First-principles data

formula & space group & method & result \\
\hline
Ti$_{2}$SnSiO$_{8}$ & No. 47 & PBEsol & lowest zone-center optical phonon frequency (negative if imaginary) -209.6 cm⁻¹ \\
ScInAlGaN4 & Imma & PBEsol & computed lowest direct band-gap energy E$_{dir}$ 2.069 eV \\